At the r2SCAN level, orthorhombic LiCu$_2$Ag$_2$Zn$_4$ (space group Immm, orthorhombic) shows an E$_f$ of -0.06 eV atom⁻¹.